Simulation summary

With HSE06 on r2SCAN+rVV10 geometries, we obtain for monoclinic ZrO2 (P21/c) (epitaxial constraint: polar phase (101), biaxial strain +2%, orientation chosen by lowest energy for this phase) (remark: not checked against measurements) a calculated electronic band gap of 5.61 eV.
Calculations on magnesium and vanadium co-doped zinc blende AlN, 16.7 at.% Mg and 8.33 at.% V on the cation sublattice (cell and ions relaxed to zero stress, single Al36Mg8V4N48 SQS cell) with DFT-LDA (remark: the same calculation in HSE06 missed its lab check; a structure has almost no gap, so the k-mesh may be too coarse) yield a calculated electronic band gap (counting any defect levels) of 0.05 eV.
With HSE06 on r2SCAN+rVV10 geometries, we obtain for perovskite (CaTiO3)_8 containing 2 substitutional Zr at Ti positions (one special quasirandom structure, stress-free, space group P21) (remark: not checked against measurements; functionals give different space groups) a calculated electronic band gap of 4.14 eV.
Calculations on polar orthorhombic (Pca21) Hf0.5Zr0.5O2 with Ga on 12.5% of the cation sites and compensating vacancies on 3.12% of the O sites (stress-free, one quasi-random Hf14Zr14Ga4O62 cell, uniform polarization reversal with oxygen crossing the cation planes, through Pbcm) with HSE06 on r2SCAN+rVV10 geometries (remark: includes an atom's hop to another site) yield a calculated electronic band gap (at the transition state) of 5.08 eV.
With DFT (PBEsol), we obtain for (Al, F) co-doped rutile TiO2 with 1 Al replacing Ti and 1 F replacing O in 8 formula units (lowest-energy configuration found, (110) film coherently strained to SnO2, space group P1) (remark: not checked against measurements) a calculated electronic band gap of 2.33 eV.
Calculations on CuP10 (copper phosphide) in #2 with RPBE//rev-vdW-DF2 (remark: on a k-mesh that can miss the band edges) yield a calculated electronic band gap of 0.99 eV.
With DFT-LDA, we obtain for tetragonal (P42/nmc) ZrO2 with Ba on 3.12% of the cation sites and compensating vacancies on 1.56% of the O sites (clamped to the polar phase's (001) plane at 0% biaxial strain, in its own lowest orientation, one quasi-random Zr31BaO63 cell) (remark: not checked against measurements) a calculated electronic band gap (counting any defect levels) of 3.94 eV.
With HSE06 on r2SCAN+rVV10 geometries, we obtain for the ilmenite phase of LaYO3 (R-3, stress-free) (remark: not checked against measurements; the ilmenite-type cell's phonons weren't tested) a calculated electronic band gap of 5.52 eV.
Calculations on ZB Al0.67Sc0.33N containing 12.5% lutetium (cation basis) (cell and ions relaxed to zero stress, single Al26Sc16Lu6N48 SQS cell) with HSE06 on r2SCAN+rVV10 geometries (remark: this method missed its lab check) yield a calculated electronic band gap (counting any defect levels) of 3.71 eV.
With r2SCAN meta-GGA, we obtain for antipolar orthorhombic (Pbca) HfO2 with La on 12.5% of the cation sites, Ti on 6.25% of the cation sites and compensating vacancies on 3.12% of the O sites (stress-free, one quasi-random Hf26La4Ti2O62 cell) (remark: not checked against measurements) a calculated electronic band gap (counting any defect levels) of 3.58 eV.
With DFT (PBEsol), we obtain for monoclinic (P21/c) ZrO2 with Ca on 3.12% of the cation sites and compensating vacancies on 1.56% of the O sites (clamped to the polar phase's (001) plane at -2% biaxial strain, in its own lowest orientation, one quasi-random Zr31CaO63 cell) (remark: not checked against measurements) a calculated electronic band gap (counting any defect levels) of 3.67 eV.
With HSE06 on r2SCAN+rVV10 geometries, we obtain for GaN with dual cation substitution by Ca (4.17%) and Ti (4.17%) in the layered-hexagonal (h-BN-type) phase, layers held planar (cell and ions relaxed to zero stress, single Ga44Ca2Ti2N48 SQS cell) (remark: this method missed its lab check) a calculated electronic band gap (counting any defect levels) of 2.72 eV.
With DD-PBE0 on r2SCAN+rVV10 geometries, we obtain for anatase-phase TiO2 in which zirconium replaces 1 of the titanium atoms in 8 formula units ((101) film, +2% epitaxial strain, P1 structure) (remark: not checked against measurements) a calculated electronic band gap of 3.63 eV.
With DFT (PBEsol), we obtain for In,Nb-codoped polar orthorhombic ZrO2 (Pca2₁) with 3.12% In and 3.12% Nb on the cation sites (cell and ions relaxed to zero stress, single Zr30InNbO64 SQS cell) (remark: not checked against measurements) a calculated electronic band gap (counting any defect levels) of 3.14 eV.
With HSE06 hybrid DFT, we obtain for polar orthorhombic (Pca21) HfO2 with Pb on 9.38% of the cation sites and compensating vacancies on 4.69% of the O sites (stress-free, one quasi-random Hf29Pb3O61 cell) (remark: not checked against measurements) a calculated electronic band gap (counting any defect levels) of 4.11 eV.
Calculations on Al/Ta co-substituted anatase TiO2 with 4 Al and 4 Ta on the Ti sublattice per 8 f.u. (most stable ordering identified (P2/c), optimized at zero stress) with DFT (PBEsol) (remark: not checked against measurements) yield a calculated electronic band gap of 3.90 eV.